Simulation summary

SevenNet-l3i5 (machine-learned potential) gives intermetallic La₄PdAg₃ [Pmm2] a ΔHf of -0.42 eV/atom. r2SCAN predicts that intermetallic AlPd₂Cu [P4/mmm] has a ΔHf of -0.63 eV/atom. PET-OMat-S (machine-learned potential) gives niobium ruthenium germanide (NbRu₅Ge₄) [P4/mmm] a ΔHf of -0.23 eV/atom. LDA gives Sn₈S₃Se₄Te [P4/mmm] (remark: doubtful: it includes the strain energy of another functional's geometry) a ΔHf of -0.41 eV/atom.